Relaxed structures from a DFT study of Rh(CH2CHCH2)(CO)2 adsorbed on Rh(100)

They can include metastable forms and reference structures, such as a clean host or a free molecule. Learned potentials proposed many of the starting structures, and made any amorphous part.

A slab (C5H5O2Rh81), relaxed in rev-vdW-DF2 with the first 48 atoms held:
93
Lattice="10.7803 0 0 0 10.7803 0 0 0 25" pbc="T T F"
Rh 0 0 6
Rh 2.695 0 6
Rh 5.39 0 6
Rh 8.085 0 6
Rh 0 2.695 6
Rh 2.695 2.695 6
Rh 5.39 2.695 6
Rh 8.085 2.695 6
Rh 0 5.39 6
Rh 2.695 5.39 6
Rh 5.39 5.39 6
Rh 8.085 5.39 6
Rh 0 8.085 6
Rh 2.695 8.085 6
Rh 5.39 8.085 6
Rh 8.085 8.085 6
Rh 1.347 1.347 7.906
Rh 4.043 1.347 7.906
Rh 6.738 1.347 7.906
Rh 9.433 1.347 7.906
Rh 1.347 4.043 7.906
Rh 4.043 4.043 7.906
Rh 6.738 4.043 7.906
Rh 9.433 4.043 7.906
Rh 1.347 6.738 7.906
Rh 4.043 6.738 7.906
Rh 6.738 6.738 7.906
Rh 9.433 6.738 7.906
Rh 1.347 9.433 7.906
Rh 4.043 9.433 7.906
Rh 6.738 9.433 7.906
Rh 9.433 9.433 7.906
Rh 0 0 9.811
Rh 2.695 0 9.811
Rh 5.39 0 9.811
Rh 8.085 0 9.811
Rh 0 2.695 9.811
Rh 2.695 2.695 9.811
Rh 5.39 2.695 9.811
Rh 8.085 2.695 9.811
Rh 0 5.39 9.811
Rh 2.695 5.39 9.811
Rh 5.39 5.39 9.811
Rh 8.085 5.39 9.811
Rh 0 8.085 9.811
Rh 2.695 8.085 9.811
Rh 5.39 8.085 9.811
Rh 8.085 8.085 9.811
Rh 4.051 1.349 11.723
Rh 1.345 1.356 11.734
Rh 6.747 1.355 11.74
Rh 1.35 4.04 11.738
Rh 4.053 4.04 11.735
Rh 6.748 4.039 11.741
Rh 1.34 6.73 11.73
Rh 4.037 6.732 11.722
Rh 6.736 6.739 11.718
Rh 9.433 6.741 11.74
Rh 1.345 9.431 11.72
Rh 4.037 9.431 11.709
Rh 6.737 9.433 11.712
Rh 9.435 9.446 11.719
Rh 9.426 1.366 11.752
Rh 9.432 4.042 11.772
Rh 2.732 2.695 13.54
Rh 5.387 5.418 13.544
Rh 0.016 8.121 13.547
Rh 2.7 8.087 13.547
Rh 5.381 8.087 13.541
Rh 8.063 8.129 13.542
Rh 5.374 10.748 13.533
Rh 0.008 10.767 13.547
Rh 2.701 10.767 13.547
Rh 8.084 10.759 13.539
Rh 5.35 2.714 13.601
Rh 2.696 5.403 13.553
Rh 0.11 2.622 13.673
Rh 8.007 2.648 13.677
Rh 10.776 5.441 13.672
Rh 8.058 5.473 13.656
C 9.378 5.939 15.152
C 6.85 2.35 15.466
H 5.734 2.596 15.515
Rh 9.424 3.885 15.453
C 0.442 2.923 15.607
H 6.959 1.274 15.682
O 9.434 6.706 16.077
C 7.58 3.203 16.424
O 1.209 2.701 16.474
H 7.091 4.117 16.775
H 9.002 1.659 16.978
C 8.725 2.71 17.093
H 9.085 3.194 18.005

A slab (C5H5O2Rh81), relaxed in rev-vdW-DF2 with the first 48 atoms held:
93
Lattice="10.7803 0 0 0 10.7803 0 0 0 25" pbc="T T F"
Rh 0 0 6
Rh 2.695 0 6
Rh 5.39 0 6
Rh 8.085 0 6
Rh 0 2.695 6
Rh 2.695 2.695 6
Rh 5.39 2.695 6
Rh 8.085 2.695 6
Rh 0 5.39 6
Rh 2.695 5.39 6
Rh 5.39 5.39 6
Rh 8.085 5.39 6
Rh 0 8.085 6
Rh 2.695 8.085 6
Rh 5.39 8.085 6
Rh 8.085 8.085 6
Rh 1.347 1.347 7.906
Rh 4.043 1.347 7.906
Rh 6.738 1.347 7.906
Rh 9.433 1.347 7.906
Rh 1.347 4.043 7.906
Rh 4.043 4.043 7.906
Rh 6.738 4.043 7.906
Rh 9.433 4.043 7.906
Rh 1.347 6.738 7.906
Rh 4.043 6.738 7.906
Rh 6.738 6.738 7.906
Rh 9.433 6.738 7.906
Rh 1.347 9.433 7.906
Rh 4.043 9.433 7.906
Rh 6.738 9.433 7.906
Rh 9.433 9.433 7.906
Rh 0 0 9.811
Rh 2.695 0 9.811
Rh 5.39 0 9.811
Rh 8.085 0 9.811
Rh 0 2.695 9.811
Rh 2.695 2.695 9.811
Rh 5.39 2.695 9.811
Rh 8.085 2.695 9.811
Rh 0 5.39 9.811
Rh 2.695 5.39 9.811
Rh 5.39 5.39 9.811
Rh 8.085 5.39 9.811
Rh 0 8.085 9.811
Rh 2.695 8.085 9.811
Rh 5.39 8.085 9.811
Rh 8.085 8.085 9.811
Rh 1.346 1.344 11.735
Rh 4.049 1.346 11.748
Rh 6.739 1.346 11.738
Rh 9.42 1.333 11.745
Rh 1.346 4.043 11.723
Rh 4.04 4.043 11.727
Rh 6.741 4.043 11.723
Rh 9.434 4.041 11.723
Rh 1.346 6.736 11.721
Rh 4.039 6.746 11.726
Rh 6.751 6.734 11.72
Rh 9.43 6.748 11.731
Rh 1.356 9.426 11.739
Rh 6.738 9.43 11.75
Rh 9.437 9.431 11.734
Rh 4.048 9.45 11.753
Rh 10.773 0 13.54
Rh 2.688 2.725 13.548
Rh 5.393 2.724 13.546
Rh 8.089 2.715 13.547
Rh 2.69 5.391 13.547
Rh 5.394 5.392 13.546
Rh 8.088 5.388 13.55
Rh 5.403 8.047 13.539
Rh 0.014 8.069 13.545
Rh 10.774 2.703 13.553
Rh 10.778 5.387 13.554
Rh 8.107 8.05 13.595
Rh 2.686 8.058 13.587
Rh 5.416 0.032 13.664
Rh 8.087 0.023 13.673
Rh 2.627 0.068 13.675
Rh 4.037 9.324 15.429
H 7.519 8.678 15.634
C 8.092 9.63 15.552
C 2.545 10.739 15.633
C 5.868 0.124 15.729
C 7.34 0.057 15.706
H 9.096 9.59 15.978
H 7.862 0.923 16.133
H 5.486 1.087 16.093
H 5.477 10.079 16.437
O 2.01 0.39 16.588
C 3.391 8.004 16.57
O 2.986 7.183 17.275

A slab (C5H5O2Rh81), relaxed in rev-vdW-DF2 with the first 48 atoms held:
93
Lattice="10.7803 0 0 0 10.7803 0 0 0 25" pbc="T T F"
Rh 0 0 6
Rh 2.695 0 6
Rh 5.39 0 6
Rh 8.085 0 6
Rh 0 2.695 6
Rh 2.695 2.695 6
Rh 5.39 2.695 6
Rh 8.085 2.695 6
Rh 0 5.39 6
Rh 2.695 5.39 6
Rh 5.39 5.39 6
Rh 8.085 5.39 6
Rh 0 8.085 6
Rh 2.695 8.085 6
Rh 5.39 8.085 6
Rh 8.085 8.085 6
Rh 1.347 1.347 7.906
Rh 4.043 1.347 7.906
Rh 6.738 1.347 7.906
Rh 9.433 1.347 7.906
Rh 1.347 4.043 7.906
Rh 4.043 4.043 7.906
Rh 6.738 4.043 7.906
Rh 9.433 4.043 7.906
Rh 1.347 6.738 7.906
Rh 4.043 6.738 7.906
Rh 6.738 6.738 7.906
Rh 9.433 6.738 7.906
Rh 1.347 9.433 7.906
Rh 4.043 9.433 7.906
Rh 6.738 9.433 7.906
Rh 9.433 9.433 7.906
Rh 0 0 9.811
Rh 2.695 0 9.811
Rh 5.39 0 9.811
Rh 8.085 0 9.811
Rh 0 2.695 9.811
Rh 2.695 2.695 9.811
Rh 5.39 2.695 9.811
Rh 8.085 2.695 9.811
Rh 0 5.39 9.811
Rh 2.695 5.39 9.811
Rh 5.39 5.39 9.811
Rh 8.085 5.39 9.811
Rh 0 8.085 9.811
Rh 2.695 8.085 9.811
Rh 5.39 8.085 9.811
Rh 8.085 8.085 9.811
Rh 4.04 1.343 11.727
Rh 6.736 1.348 11.725
Rh 1.352 1.354 11.743
Rh 9.435 1.352 11.736
Rh 4.035 4.039 11.726
Rh 6.74 4.041 11.728
Rh 1.352 6.727 11.736
Rh 6.736 6.741 11.726
Rh 9.428 6.739 11.731
Rh 4.05 6.755 11.727
Rh 1.347 9.437 11.737
Rh 4.041 9.436 11.736
Rh 6.737 9.435 11.724
Rh 9.433 9.433 11.735
Rh 1.332 4.041 11.755
Rh 9.437 4.051 11.753
Rh 5.386 2.693 13.549
Rh 2.742 5.398 13.536
Rh 5.396 5.394 13.545
Rh 8.066 5.4 13.549
Rh 10.776 10.77 13.548
Rh 2.708 0.001 13.553
Rh 5.395 0 13.555
Rh 2.721 2.68 13.589
Rh 8.054 2.692 13.551
Rh 0.014 8.065 13.59
Rh 2.676 8.083 13.618
Rh 5.394 8.091 13.557
Rh 8.071 8.091 13.55
Rh 8.079 10.773 13.554
Rh 10.71 2.625 13.677
Rh 10.764 5.43 13.669
Rh 1.442 4.035 15.427
C 10.715 2.65 15.646
C 0.542 7.495 15.609
C 1.957 7.851 15.624
C 0.108 6.084 15.69
H 2.638 7.052 15.963
H 10.627 8.231 16.049
H 9.861 5.955 16.06
H 2.181 8.828 16.073
H 0.798 5.519 16.428
O 10.206 2.182 16.596
C 2.711 3.302 16.576
O 3.495 2.842 17.29

A slab (C5H5O2Rh81), relaxed in rev-vdW-DF2 with the first 48 atoms held:
93
Lattice="10.7803 0 0 0 10.7803 0 0 0 25" pbc="T T F"
Rh 0 0 6
Rh 2.695 0 6
Rh 5.39 0 6
Rh 8.085 0 6
Rh 0 2.695 6
Rh 2.695 2.695 6
Rh 5.39 2.695 6
Rh 8.085 2.695 6
Rh 0 5.39 6
Rh 2.695 5.39 6
Rh 5.39 5.39 6
Rh 8.085 5.39 6
Rh 0 8.085 6
Rh 2.695 8.085 6
Rh 5.39 8.085 6
Rh 8.085 8.085 6
Rh 1.347 1.347 7.906
Rh 4.043 1.347 7.906
Rh 6.738 1.347 7.906
Rh 9.433 1.347 7.906
Rh 1.347 4.043 7.906
Rh 4.043 4.043 7.906
Rh 6.738 4.043 7.906
Rh 9.433 4.043 7.906
Rh 1.347 6.738 7.906
Rh 4.043 6.738 7.906
Rh 6.738 6.738 7.906
Rh 9.433 6.738 7.906
Rh 1.347 9.433 7.906
Rh 4.043 9.433 7.906
Rh 6.738 9.433 7.906
Rh 9.433 9.433 7.906
Rh 0 0 9.811
Rh 2.695 0 9.811
Rh 5.39 0 9.811
Rh 8.085 0 9.811
Rh 0 2.695 9.811
Rh 2.695 2.695 9.811
Rh 5.39 2.695 9.811
Rh 8.085 2.695 9.811
Rh 0 5.39 9.811
Rh 2.695 5.39 9.811
Rh 5.39 5.39 9.811
Rh 8.085 5.39 9.811
Rh 0 8.085 9.811
Rh 2.695 8.085 9.811
Rh 5.39 8.085 9.811
Rh 8.085 8.085 9.811
Rh 1.356 1.336 11.737
Rh 4.046 1.349 11.72
Rh 6.733 1.345 11.723
Rh 9.435 1.344 11.723
Rh 1.351 4.032 11.72
Rh 4.042 4.044 11.725
Rh 6.744 4.042 11.724
Rh 9.427 4.052 11.726
Rh 1.356 6.738 11.725
Rh 4.055 6.746 11.74
Rh 6.744 6.73 11.738
Rh 9.44 6.736 11.73
Rh 1.331 9.437 11.741
Rh 6.727 9.427 11.744
Rh 9.406 9.416 11.741
Rh 4.034 9.433 11.75
Rh 8.075 0.019 13.545
Rh 5.392 2.696 13.546
Rh 8.088 2.691 13.548
Rh 0.025 5.374 13.539
Rh 2.69 5.387 13.547
Rh 5.376 5.36 13.537
Rh 10.76 8.059 13.542
Rh 10.724 0.022 13.556
Rh 5.418 0.052 13.571
Rh 2.695 2.7 13.55
Rh 10.777 2.702 13.551
Rh 8.105 5.343 13.607
Rh 5.405 8.047 13.64
Rh 2.656 8.071 13.646
Rh 2.629 0.029 13.665
Rh 8.079 8.101 13.671
C 2.116 9.386 15.125
C 8.216 6.902 15.489
Rh 4.147 9.566 15.457
H 7.813 5.851 15.572
C 5.818 7.731 15.687
C 7.264 7.951 15.707
H 5.497 6.691 15.873
H 9.213 7.003 15.925
O 1.208 9.375 15.921
H 7.622 8.873 16.179
H 5.314 8.38 16.482
C 4.181 0.228 16.637
O 4.199 1.15 17.331

A slab (C5H5O2Rh81), relaxed in rev-vdW-DF2 with the first 48 atoms held:
93
Lattice="10.7803 0 0 0 10.7803 0 0 0 25" pbc="T T F"
Rh 0 0 6
Rh 2.695 0 6
Rh 5.39 0 6
Rh 8.085 0 6
Rh 0 2.695 6
Rh 2.695 2.695 6
Rh 5.39 2.695 6
Rh 8.085 2.695 6
Rh 0 5.39 6
Rh 2.695 5.39 6
Rh 5.39 5.39 6
Rh 8.085 5.39 6
Rh 0 8.085 6
Rh 2.695 8.085 6
Rh 5.39 8.085 6
Rh 8.085 8.085 6
Rh 1.347 1.347 7.906
Rh 4.043 1.347 7.906
Rh 6.738 1.347 7.906
Rh 9.433 1.347 7.906
Rh 1.347 4.043 7.906
Rh 4.043 4.043 7.906
Rh 6.738 4.043 7.906
Rh 9.433 4.043 7.906
Rh 1.347 6.738 7.906
Rh 4.043 6.738 7.906
Rh 6.738 6.738 7.906
Rh 9.433 6.738 7.906
Rh 1.347 9.433 7.906
Rh 4.043 9.433 7.906
Rh 6.738 9.433 7.906
Rh 9.433 9.433 7.906
Rh 0 0 9.811
Rh 2.695 0 9.811
Rh 5.39 0 9.811
Rh 8.085 0 9.811
Rh 0 2.695 9.811
Rh 2.695 2.695 9.811
Rh 5.39 2.695 9.811
Rh 8.085 2.695 9.811
Rh 0 5.39 9.811
Rh 2.695 5.39 9.811
Rh 5.39 5.39 9.811
Rh 8.085 5.39 9.811
Rh 0 8.085 9.811
Rh 2.695 8.085 9.811
Rh 5.39 8.085 9.811
Rh 8.085 8.085 9.811
Rh 1.349 1.348 11.74
Rh 6.747 1.338 11.744
Rh 4.046 1.35 11.739
Rh 1.352 4.043 11.721
Rh 4.046 4.037 11.726
Rh 6.74 4.035 11.73
Rh 9.439 4.052 11.734
Rh 1.346 6.74 11.717
Rh 4.04 6.736 11.711
Rh 6.737 6.732 11.712
Rh 9.434 6.754 11.719
Rh 1.339 9.448 11.74
Rh 4.042 9.435 11.726
Rh 6.746 9.438 11.739
Rh 9.432 1.346 11.772
Rh 9.424 9.452 11.754
Rh 2.728 0.003 13.549
Rh 2.7 2.711 13.549
Rh 0.021 5.434 13.546
Rh 2.704 5.394 13.548
Rh 5.383 5.39 13.545
Rh 8.067 5.423 13.542
Rh 8.082 8.049 13.543
Rh 0.01 8.074 13.547
Rh 2.695 8.076 13.544
Rh 5.367 8.061 13.529
Rh 5.391 2.701 13.553
Rh 8.082 2.77 13.64
Rh 5.397 10.771 13.6
Rh 0.01 2.777 13.657
Rh 0.091 10.722 13.674
Rh 8.007 10.703 13.692
C 9.434 3.231 15.166
Rh 9.385 1.189 15.442
C 0.401 0.275 15.585
H 7.377 8.962 15.632
C 5.896 10.547 15.638
C 7.273 10.061 15.744
H 5.13 9.807 15.925
H 5.723 0.745 16.111
O 9.443 4.023 16.072
O 1.133 0.138 16.5
C 8.262 10.671 16.62
H 8.956 9.962 17.088
H 7.867 0.644 17.324
